DFT results

* SiC (F-43m, No. 216), substitutional B on the Si site at the Si core of a Lomer dislocation, Burgers vector 1/2⟨110⟩, line along ⟨110⟩, glide plane (001), core structure: 5/7 ring, one defect per 12.3 Å of line: r2SCAN meta-GGA (remark: this method missed its lab check in Si; the crystal between the cell's cores is strongly sheared) binding energy to the dislocation (positive = attractive) for a mid-gap Fermi level, charge state +1 at the core and -1 in the bulk 1.03 eV, binding energy to the dislocation in charge state +1 (positive = attractive) 2.62 eV, binding energy to the dislocation in charge state 0 (positive = attractive) 1.82 eV, binding energy to the dislocation in charge state -1 (positive = attractive) 1.08 eV